First-principles data

| crystal | symmetry | case | method | remark | result |
|---|---|---|---|---|---|
| YPdAs | - | slab cut parallel to the (100) plane, about 14 Å thick, orientation given in the ordered crystal's axes, with lutetium in place of the outermost yttrium | PBEsol | - | WF 2.75 eV |
| MgO2 | Pa-3 | Ir substituting for Mg, 1 in 8 | PET-OMat-S (machine-learned potential) | - | substitution energy E_sub 4.92 eV |
| FeCo4Ni2 | R3m | - | MACE-MPA-0 (machine-learned potential) | without LO-TO splitting | highest-frequency Γ mode without LO–TO splitting 254 cm-1 |
| Ta2Nb2MoP5 | P-6m2 | neutral Mo interstitial, 30-atom cell, from the pure elements | optB88-vdW | doubtful: it includes the strain energy of another functional's geometry | defect formation enthalpy ΔH_f 6.58 eV |
| ScSiGeTaO8 | I-4m2 | - | PBEsol | - | G_H 97.24 GPa; Young's modulus (Voigt–Reuss–Hill average) 254.3 GPa; elastic tensor component C11 383.8 GPa; elastic tensor component C12 89.47 GPa; elastic tensor component C13 149.2 GPa; elastic tensor component C33 464.6 GPa |
| PtPd9Au2 | P4/mmm | - | r²SCAN | - | average DOS within approximately ±0.4 eV of the Fermi level 1.440 states/eV per atom |
| PbCd2Te3 | Pmn21 | In dopant on a Pb site, substitution level 1/4 | LAK | - | theoretical energy of the lowest unoccupied state relative to the highest occupied state 0.000 eV |
| TiSiNbGe3 | C2 | neutral Si-on-Nb antisite, calculated in a cell of 36 atoms | HSE06 | - | average DOS within approximately ±0.4 eV of the Fermi level 0.293 states/eV per atom |
| Sr2MgIn3Al4 | P-4m2 | Ga dopant on an Al site (site 1 of 3), substitution level 1/16 | HSE06 | - | substitution energy E_sub -0.16 eV |
| Cd3Zn3STe5 | P1 | neutral Zn-on-Cd antisite (site 1 of 3), 24-atom cell, from the pure elements | HSE06 | doubtful: it includes the strain energy of another functional's geometry | defect formation enthalpy ΔH_f -0.07 eV |
| Ag2Rh2Pt5 | Imm2 | - | PET-OMAD-S (machine-learned potential) | - | isotropic aggregate V_S 2.053 km/s; Debye temperature from elastic wave velocities 279.2 K |
| AmCl3 (americium(III) chloride) | P63/m | neutral vacancy on the Am sublattice, 24-atom host supercell, Cl-rich regime | PBEsol | doubtful | defect formation enthalpy ΔH_f 0.42 eV |
| Sn2PtS6 | C2/m | sheet, 1 layer | GAM | - | valence band maximum below the vacuum level 6.44 eV |
| ordered Sn0.2Ge0.8 | Cm | neutral vacancy on the Ge sublattice (site 6 of 8), calculated in a cell of 30 atoms | HSEsol | - | average DOS within approximately ±0.4 eV of the Fermi level 0.155 states/eV per atom |
| monoclinic strontium metaniobate | - | - | MACE-MPA-0+D3(BJ) (machine-learned potential) | - | formation energy from the elements -2.98 eV per atom |
| Zr2TiN2 | C2/m | - | LDA | doubtful: it includes the strain energy of another functional's geometry | formation energy from the elements -1.82 eV per atom |
| perovskite calcium stannate | - | Se dopant on an O site (next to 2 Ca and 2 Sn), substitution level 1/24 | HSE06 | - | unit-cell parameter a 5.662 Å; length of lattice vector b 8.174 Å; lattice parameter c 5.572 Å; mean dopant-site bond length (CN = 4) 2.583 Å; change in cell volume per atom 4.575 % |
| MgCd2ZnSe4 | P-42m | neutral vacancy on the Mg sublattice, calculated in a cell of 32 atoms | PBEsol | doubtful: the moment doesn't fit the electron count, so bands are partly filled on this k-mesh | total magnetic moment per cell 0.643 Bohr magnetons; maximum site-projected spin moment 0.068 Bohr magnetons |
| Ag4Cu3 | C2/m | (100)-oriented surface, d_slab = 9.4 Å | r²SCAN | - | WF 4.35 eV |
| Hf3FeCo2 | P-3m1 | neutral Hf-on-Co antisite (site 2 of 3), calculated in a cell of 36 atoms | PBEsol+DMFT | - | largest persistent d-electron local moment in the paramagnet 0.507 Bohr magnetons; maximum equal-time d-shell moment 1.702 Bohr magnetons |
| Ta2NbWC2 | P3m1 | (11-20)-oriented surface, d_slab = 4.6 Å | PBEsol | - | average DOS within approximately ±0.2 eV of the Fermi level 0.766 states/eV per atom |
| Nb2CuAl3 | R-3m | - | HSE06 | - | theoretical energy of the lowest unoccupied state relative to the highest occupied state 0.000 eV |
| Ta4Ir5 | I4/mmm | Pd substituting for Ir (next to 6 Ir and 6 Ta), 1 in 15 | PBEsol | - | average DOS within approximately ±0.4 eV of the Fermi level 0.677 states/eV per atom |
| RuPdGa2 | Fm-3m | (110) surface, 6.4 Å film | HSEsol | doubtful | average DOS within approximately ±0.2 eV of the Fermi level 0.350 states/eV per atom |